Formula; Symmetry; System; Method; Remark; Result
regular-density glassy SiO2 (structure created by bond switching); -; one NH3 molecule, at the migration bottleneck of one glass model, inside a ring with 7 Si and 7 O members, centred 2.23 Å from the nearest atom before gas insertion, tightest contact 1.87 Å from guest H to host O; PBE0-D3(BJ) on r²SCAN+rVV10 geometries; "not checked against measurements; the glass is a bond-switching model; a lower path may be missing"; "activation energy of permeability (peak of the lowest-barrier path across the glass, gas-phase reference) 0.42 eV; diffusion barrier (highest point on the lowest-barrier path through the glass, relative to the lowest-energy site) 1.02 eV"
amorphous In-Ga-Zn oxide (In:Ga:Zn = 1:3:2); -; O atom (bonded to 1 In, 1 Ga and 1 Zn at 1.86 to 2.16 Å), defect-free, quenched sample 3; r²SCAN with semicore states; "such values missed their lab check; a learned potential made the glass"; ¹⁷O quadrupolar coupling constant C_Q 5.27 MHz
zinc-blende AlAs; F-43m, No. 216; substitutional P impurity at the Al site, N_defect = 1e20 cm^-3, charge state +2, free-carrier scattering omitted; r²SCAN + T-matrix and Boltzmann transport; "this method missed its lab check on dopants that give free carriers; the defect's scattering is probably a little low"; "mean phonon-defect scattering rate τ⁻¹ at a frequency of 0.5 THz 0.0031 ns⁻¹; mean phonon-defect scattering rate τ⁻¹ at a frequency of 1 THz 0.079 ns⁻¹; mean phonon-defect scattering rate τ⁻¹ at a frequency of 1.5 THz 0.55 ns⁻¹; mean phonon-defect scattering rate τ⁻¹ at a frequency of 2 THz 3.8 ns⁻¹; mean phonon-defect scattering rate τ⁻¹ at a frequency of 3 THz 44 ns⁻¹; mean phonon-defect scattering rate τ⁻¹ at a frequency of 4 THz 26 ns⁻¹"
4H-SiC; -; substitutional Ca impurity at the C site, lattice site of multiplicity 2 and Wyckoff letter b, bonded to 4 Si, bond lengths averaging 1.88 Å; HSE06 hybrid DFT; "a charge may not be stable; the host's gap may be too narrow"; "(2+/+) CTL above the VBM 1.62 eV; (2+/+) CTL below the CBM 1.51 eV; (+/0) CTL above the VBM 1.80 eV; (+/0) CTL below the CBM 1.34 eV; (-/2-) CTL above the VBM 3.01 eV; (-/2-) CTL below the CBM 0.13 eV"
F-43m InAs with [O_As] = 1.1×10²¹ cm⁻³ (6.25% of As sites); -; periodic impurity array (q = 0), undoped r2SCAN+rVV10 latt. params., w/o SOC; r2SCAN meta-GGA; "not checked against measurements; its carriers are neither clearly free nor bound; the conduction band edge is ill-defined"; "energy shift on doping of the lowest component of the split conduction band minimum -0.787 eV; unfolding weight of the lowest-energy CBM sublevel 71 %; doping-induced shift of the second-lowest level of the split conduction band edge 1.458 eV; fraction of conduction-band-edge spectral weight in the second lowest of the split levels 23 %"
Ga2O3 (amorphous); -; "O atom (neighbours Ga at 1.83 Å (which has 4 O), Ga at 1.93 Å (4 O), Ga at 2.02 Å (5 O); 2.38 Å from the defect) at an O vacancy (charge 0; the missing O was bonded to 4 Ga; nearest metals Ga at 1.4 Å, Ga at 2.0 Å, Ga at 2.1 Å, Ga at 2.2 Å and Ga at 3.4 Å)"; HSE06 on r²SCAN geometries; "such values missed their lab check; a learned potential made the glass"; "¹⁷O quadrupolar coupling constant C_Q 6.56 MHz; quadrupolar asymmetry 0.30"
8-cation-layer α-Al2O3(01-12) slab (corundum, R-3c) in vacuum; -; indexed in a 4.8 × 4.8 × 13.0 Å basis, double-sided HF adsorption, 2 per side per 24 Å² cell; one-shot HSE06 on r²SCAN+rVV10 orbitals and geometries; "not checked against measurements; sensitive to the arrangement of H"; change in ionization potential relative to the bare film (from the bulk VBM, averaged over both surfaces) 2.56 eV
wurtzite AlN with Zn on 8.33% of the cation sites and Si on 8.33% of the cation sites; -; stress-free, one quasi-random Al40Zn4Si4N48 cell, single domain; DFT (PBEsol); the same calculation in r2SCAN+rVV10 missed its lab check; "d33 piezoelectric coefficient 5.7 pm/V; d31 piezoelectric coefficient -2.4 pm/V; d15 piezoelectric coefficient -3.2 pm/V; effective d33,f of a film clamped by its substrate, along c 4.20 pm/V"